{"compound": "P-3m1 CaMg2N2(0001) on F-43m InP(100)", "method": "r²SCAN+rVV10", "interface separation energy [J/m²]": 1.01, "minimum distance across the interface d_min [Å]": 2.20, "dipole-induced potential shift at the interface [eV]": -1.75}
{"compound": "P63/mmc RhTe(10-10) on P6/mmm ThIr5(10-10)", "method": "r²SCAN+rVV10", "interface separation energy [J/m²]": 2.28, "minimum distance across the interface d_min [Å]": 2.58, "work function difference (RhTe minus ThIr5) [eV]": 1.24}
{"compound": "WC(10-10)/Ba3In2O6(001) interface", "method": "r²SCAN+rVV10", "minimum distance across the interface d_min [Å]": 2.70, "dipole-induced potential shift at the interface [eV]": 2.22}
{"compound": "Pm-3m LiTl(100) on P21/m In6S7(001)", "method": "r²SCAN+rVV10", "remark": "this method failed a lab check: work of separation", "interface separation energy [J/m²]": 1.44}
{"compound": "Ag(111)/Ca3VN3(010) interface", "method": "r²SCAN+rVV10", "remark": "this method failed a lab check: work of separation", "interface separation energy [J/m²]": 1.05}
{"compound": "ScAl3(111)/ThO2(111) interface, fit 2", "method": "r²SCAN+rVV10", "remark": "this method failed a lab check: work of separation", "interface separation energy [J/m²]": 0.980}
{"compound": "P63/mmc CrSb(10-10) on Fm-3m LiF(100)", "method": "r²SCAN+rVV10", "remark": "this method failed a lab check: work of separation", "interface separation energy [J/m²]": 0.212}
{"compound": "TbN(100)/Ge(111) interface, fit 2", "method": "r²SCAN+rVV10", "interface separation energy [J/m²]": 1.34, "minimum distance across the interface d_min [Å]": 1.96, "dipole-induced potential shift at the interface [eV]": -1.79}